With r2SCAN+D3(BJ)-ATM, we obtain for a two-dimensional (2D) nanosheet of Bi₂Sb₂Se₃Te₃ (Cm) (3 ML) a cleaving energy of 0.3 J/m2.
Calculations on Ag_Mg (site 2 of 2) in Mg₄ZnO₅ (R-3m) (1 out of 16) with DFT (PBE) yield a total spin magnetic moment of the cell of 1 μB and a maximum spin magnetic moment on a single atom of 0.365 μB.
Calculations on the (100) surface of LaCoSi (P4/nmm) (10.0 Å film) with optB86b-vdW yield a density of states within about 0.2 eV of the Fermi energy of 0.566 states/eV per atom.
With PBE0, we obtain for Bi substituting for Ti in HfTiO4 (P2/c) (25% Bi) a calculated energy gap between occupied and unoccupied states of 1.675 eV, a total spin magnetic moment of the cell of 1 μB and a maximum spin magnetic moment on a single atom of 0.141 μB.
Calculations on CdMg2ZnO4 (Amm2) with DFT (PBEsol) yield an average nearest-neighbor distance around Mg (CN = 4) of 1.980 Å.
Calculations on Sn₂GePb(11-20) (P3m1) (6.7 Å thick film) with DFT (PBEsol) yield a specific surface energy of 0.5 J/m2.
With DFT (PBE), we obtain for Al_Sn in SnGeSi₈ (R3m) (1 out of 4) an a-axis lattice constant of 3.944 Å, a unit cell dimension c of 48.84 Å, a mean distance between the dopant and its 4 nearest neighbours of 2.433 Å and a relative change in mean atomic volume of -1.123 %.
Calculations on a two-dimensional (2D) nanosheet of Pt₃SSe₅ with HSE06 hybrid DFT yield a calculated largest Eg near the Fermi energy of 2.099 eV and a calculated energy gap between occupied and unoccupied states of 2.099 eV.